r²SCAN+D3(BJ) gives AlGaInAs3 (P3m1) (uniaxially strained by +3% along [0001], zero transverse strain) a strain energy per atom of 9.243 meV/atom and a uniaxial stress (tension positive) of 4.082 GPa.
HSE06 predicts that InB4NAs4 (R3m) (biaxial ε∥ = +1.2%, (10-10) plane) has a calculated bandgap energy of 0.81 eV.
PET-OMat-S (machine-learned potential) predicts that Ti3La4O12 (R-3) (under biaxial strain of +2.4% in the (11-20) plane, other dimensions fixed) has a strain energy per atom of 13.83 meV/atom and an average in-plane stress (σxx + σyy)/2 (tensile > 0) of 6.788 GPa.
r²SCAN predicts that NaRb5O2Te (P4/mmm) (remark: doubtful) has a direction-averaged hole mass mh (harmonic mean) of 2.563 m0.
PET-OMAD-S (machine-learned potential) gives ZnPtY2 (Amm2) (remark: without LO-TO splitting) a top zone-centre optical mode of 186 cm⁻¹.
HSE06 gives In3BN4 (P-43m) (at 9 GPa) a calculated bandgap energy of 0.96 eV.
r²SCAN predicts that Sn2CdSe2Te (P3m1) (biaxial ε∥ = -1.5%, (0001) plane) (remark: without LO-TO splitting) has a top zone-centre optical mode of 153 cm⁻¹.
GAM predicts that TeAsCl (P6_3mc) has a conduction-band effective mass of 0.22 m0.
PBEsol gives BeSr3N2O (P4/mmm) a minimum optical phonon frequency ω_min at the Γ point (imaginary modes negative) of 80.41 cm⁻¹.
SevenNet-0 (machine-learned potential) gives Mg2Fe (Cmcm) a minimum optical phonon frequency ω_min at the Γ point (imaginary modes negative) of -65.56 cm⁻¹.
r²SCAN gives MnPt5 (Cmmm) (+2% biaxial strain in the (010) plane) a net spin moment of 0.86 μ_B/atom.
PBEsol predicts that PtNi5 (P-6m2) (-1.5% biaxial strain in the (0001) plane) has a cell volume per atom of 11.3 Å³/atom.
PBEsol gives CaBa3H4N4 (I4mm) (remark: doubtful) a direction-averaged hole mass mh (harmonic mean) of 0.851 m0.
optPBE-vdW gives LaYPtRh (Amm2) a cell volume per atom of 23.5 Å³/atom.
PBEsol gives AgYSrS2Se (Cmcm) a static dielectric constant ε0 of 18.6.
PET-OMat-S (machine-learned potential) gives LaGa3Al4 (P4/mmm) a bulk modulus B0 of 68 GPa.